DFT results

* Zr4AgSi4 in C2/m: r²SCAN Zr 4d contribution to N(EF) in states per eV per Zr atom 0.65, Ag 4d contribution to N(EF) in states per eV per Ag atom 0.087, Si 3p contribution to N(EF) in states per eV per Si atom 0.099
* LaHfAu2Ga2 in P-6m2: r²SCAN La 5d contribution to N(EF) in states per eV per La atom 1.02, La 4f contribution to N(EF) in states per eV per La atom 0.066, Hf 5d contribution to N(EF) in states per eV per Hf atom 0.84, Au 5d contribution to N(EF) in states per eV per Au atom 0.071, Ga 4s contribution to N(EF) in states per eV per Ga atom 0.017, Ga 4p contribution to N(EF) in states per eV per Ga atom 0.20
* Ni15Al4Sb in P4/mmm: r²SCAN Ni 3d contribution to N(EF) in states per eV per Ni atom 0.58, Al 3p contribution to N(EF) in states per eV per Al atom 0.15, Sb 5s contribution to N(EF) in states per eV per Sb atom 0.021, Sb 5p contribution to N(EF) in states per eV per Sb atom 0.15
* Nb6Si5 in Ibam: r²SCAN Nb 4d contribution to N(EF) in states per eV per Nb atom 0.78, Si 3p contribution to N(EF) in states per eV per Si atom 0.11
* Sc7Ga3N2 in Cmmm: r²SCAN Sc 3d contribution to N(EF) in states per eV per Sc atom 0.61, Ga 4s contribution to N(EF) in states per eV per Ga atom 0.011, Ga 4p contribution to N(EF) in states per eV per Ga atom 0.14, N 2p contribution to N(EF) in states per eV per N atom 0.017
* Y6Pd5Sn in Cmmm: r²SCAN Y 4d contribution to N(EF) in states per eV per Y atom 0.70, Pd 4d contribution to N(EF) in states per eV per Pd atom 0.20, Sn 5s contribution to N(EF) in states per eV per Sn atom 0.035, Sn 5p contribution to N(EF) in states per eV per Sn atom 0.56
* Sc2TaRu3 in Cmmm: r²SCAN Sc 3d contribution to N(EF) in states per eV per Sc atom 0.18, Ta 5d contribution to N(EF) in states per eV per Ta atom 0.20, Ru 4d contribution to N(EF) in states per eV per Ru atom 0.18
* Mg8Pd2Sn in C2/m: r²SCAN Pd 4d contribution to N(EF) in states per eV per Pd atom 0.066, Sn 5s contribution to N(EF) in states per eV per Sn atom 0.043, Sn 5p contribution to N(EF) in states per eV per Sn atom 0.36